Computed values

Task: estimate the EAM (force field) result for intermetallic Mg<sub>7</sub>Zr [Fm-3m].
Answer: compression modulus 52 GPa

Task: estimate the PET-MAD-S 1.6 (machine-learned potential) result for TaNb<sub>2</sub>C<sub>3</sub> (tantalum niobium carbide) [P-6m2].
Answer: compression modulus 243 GPa